First-principles data

transition-state theory on HSE06-D3(BJ)//r²SCAN+rVV10 with a CCSD(T) cluster correction gives the reaction O-SiMe2Cl* + H2O → O-SiMe2(OH)* + HCl (co-reactant's ligand exchange; following O-H* + SiMe2Cl2 → O-SiMe2Cl* + HCl; the grafted Si is bonded to one O of the surface) on SiO₂ (amorphous, OH coverage 4.1 nm⁻²) (calculated in a cell of 1.45 square nanometers) (remark: r2SCAN+rVV10 missed its lab check on barriers; one patch of a glass that a learned potential made) a log10 reaction rate (s⁻¹ per free site, from the gas, 1 Torr, 100 °C) of -8.1, a log10 reaction rate (s⁻¹ per free site, from the gas, 1 Torr, 200 °C) of -6.3, a log10 reaction rate (s⁻¹ per free site, from the gas, 1 Torr, 300 °C) of -5.1, a log10 reaction rate (s⁻¹ per free site, from the gas, 1 Torr, 400 °C) of -4.2, a base-10 logarithm of the forward reaction rate constant (s⁻¹) from the adsorbed complex at 100 °C of -4.3 and a base-10 logarithm of the forward reaction rate constant (s⁻¹) from the adsorbed complex at 200 °C of -1.4.